* Ag₂Cu₃NiSn₂ (Pmm2, #25), neutral Ni-on-Ag antisite defect, 32-atom supercell: vdW-DF2 mean density of states in a window of roughly ±0.4 eV centred on EF 0.386 states/eV per atom
* CoPt₂Ni (Pmm2, #25): DFT-PBEsol mean density of states in a window of roughly ±0.4 eV centred on EF 1.242 states/eV per atom, near-EF spin polarization -45.08 %, maximum local spin moment 1.936 μ_B
* RuNiCu (P3m1): DFT-r2SCAN mean density of states in a window of roughly ±0.4 eV centred on EF 1.135 states/eV per atom
* Ta₄GaGeC₂ (P6̄m2, #187), vanadium incorporated on the Ta sublattice (site 2 of 2), 1 out of 16: DFT (LDA) mean density of states in a window of roughly ±0.4 eV centred on EF 0.421 states/eV per atom
* Pt9ZnIn2 (P4/mmm), neutral In-on-Pt antisite (site 3 of 4), 24-atom cell: DFT-HSE06 mean density of states in a window of roughly ±0.4 eV centred on EF 0.446 states/eV per atom
* Mg2Pd3Cu3 (Pmmm), neutral Mg-on-Cu antisite (next to 4 Cu, 4 Mg and 4 Pd), 32-atom cell: BEEF-vdW mean density of states in a window of roughly ±0.4 eV centred on EF 0.235 states/eV per atom
* Nb (Im-3m): AM05 mean density of states in a window of roughly ±0.4 eV centred on EF 1.472 states/eV per atom
* BaCu2Al3 (P6/mmm): DFT-r2SCAN mean density of states in a window of roughly ±0.4 eV centred on EF 0.345 states/eV per atom
* MoB (P21/m): OFR2 mean density of states in a window of roughly ±0.4 eV centred on EF 0.439 states/eV per atom
* HfRhCuZn (F222, #22): SG4 mean density of states in a window of roughly ±0.4 eV centred on EF 0.527 states/eV per atom
* ZrNb₂Al (P4/mmm, #123), Sn incorporated on the Al sublattice, 1 out of 8: DFT (LDA) mean density of states in a window of roughly ±0.4 eV centred on EF 0.944 states/eV per atom
* TiClI2 (Ama2), Zr substituting for Ti, 1 in 8: rVV10 mean density of states in a window of roughly ±0.4 eV centred on EF 0.841 states/eV per atom, near-EF spin polarization 26.78 %, net spin magnetisation per cell 1.348 μ_B, maximum local spin moment 0.197 μ_B
* ZrPtGa (P6̄2m, #189): DFT-PBEsol mean density of states in a window of roughly ±0.4 eV centred on EF 0.364 states/eV per atom
* TiW2MoAl12 (Pmm2): rev-vdW-DF2 mean density of states in a window of roughly ±0.4 eV centred on EF 0.403 states/eV per atom
* Ir₅Co₇ (Pmm2, #25), neutral Co-site vacancy (site 4 of 7), 48-atom supercell: DFT-r2SCAN mean density of states in a window of roughly ±0.4 eV centred on EF 0.886 states/eV per atom, near-EF spin polarization -35.77 %, net spin magnetisation per cell 60.27 μ_B, maximum local spin moment 2.127 μ_B
* Ta2Co5NiAl4 (I4/mmm): TM mean density of states in a window of roughly ±0.4 eV centred on EF 0.573 states/eV per atom
* TaNbCAs (P3̄m1, #164), Si incorporated on the As sublattice, 1 out of 8: rMS-RPBEl mean density of states in a window of roughly ±0.4 eV centred on EF 0.317 states/eV per atom
* Ti₅Ge₃ (Fmmm, #69), neutral Ge-site vacancy (10-fold site), 32-atom supercell: HSE03 mean density of states in a window of roughly ±0.4 eV centred on EF 0.868 states/eV per atom
* MgCu₂SnSe₄ (P4̄2m, #111), I incorporated on the Se sublattice, 1 out of 16: r2SCAN+D3(BJ) (remark: doubtful: the average over energy may be far from the value at the Fermi level itself, and can even change the other way) mean density of states in a window of roughly ±0.4 eV centred on EF 0.117 states/eV per atom
* Sc₃Si₅ (P1, #1): DFT-r2SCAN mean density of states in a window of roughly ±0.4 eV centred on EF 0.299 states/eV per atom
* NiBiSe (P213): DFT (LDA) mean density of states in a window of roughly ±0.4 eV centred on EF 0.505 states/eV per atom
* TiNiGe (P6̄2m, #189), Zn incorporated on the Ni sublattice, dopant: Zn, 16.7%: DFT-PBEsol (remark: doubtful: the average over energy may be far from the value at the Fermi level itself, and can even change the other way) mean density of states in a window of roughly ±0.4 eV centred on EF 0.687 states/eV per atom
* TaMo₂S₃Se₃ (Cm, #8), neutral Ta-on-Mo antisite defect (next to 1 S and 5 Se), 27-atom supercell: HSE06+D3(BJ) mean density of states in a window of roughly ±0.4 eV centred on EF 0.320 states/eV per atom
* RuCu₂O₅ (C2/m, #12), neutral O-site vacancy (4-fold site), 32-atom supercell: DFT-HSE06 mean density of states in a window of roughly ±0.4 eV centred on EF 0.335 states/eV per atom
* TaW₄S₈Se₂ (P1, #1): optPBE-vdW (remark: doubtful: the average over energy may be far from the value at the Fermi level itself, and can even change the other way) mean density of states in a window of roughly ±0.4 eV centred on EF 0.248 states/eV per atom
* Ba3Mn2CoO9 (R3m), neutral Co-on-Mn antisite (site 2 of 2), 30-atom cell: DFT-r2SCAN (remark: doubtful: the run may have ended in a false, metastable or unconverged electronic or spin state) mean density of states in a window of roughly ±0.4 eV centred on EF 0.279 states/eV per atom, near-EF spin polarization -49.80 %
* Zr3Ti2NbSn2Pb (Amm2): HSE03+SOC mean density of states in a window of roughly ±0.4 eV centred on EF 0.502 states/eV per atom
* Ba₅SnGe₂ (Fmmm, #69): BEEF-vdW mean density of states in a window of roughly ±0.4 eV centred on EF 0.569 states/eV per atom
* WP₂ (Cmc2₁, #36), Li incorporated on the W sublattice, dopant: Li, 25%: DFT-r2SCAN mean density of states in a window of roughly ±0.4 eV centred on EF 0.237 states/eV per atom
* 211 MAX phase Nb₂AlC, Y incorporated on the Nb sublattice, 1 out of 16: DFT-HSE06 mean density of states in a window of roughly ±0.4 eV centred on EF 0.284 states/eV per atom
* SrInN (P4/nmm, #129): DFT-r2SCAN mean density of states in a window of roughly ±0.4 eV centred on EF 0.154 states/eV per atom
* TaVPt₆ (P4/mmm, #123), Nb incorporated on the vanadium sublattice, 1 out of 4: DFT-PBEsol mean density of states in a window of roughly ±0.4 eV centred on EF 0.808 states/eV per atom, near-EF spin polarization 55.78 %, net spin magnetisation per cell 7.906 μ_B, maximum local spin moment 2.068 μ_B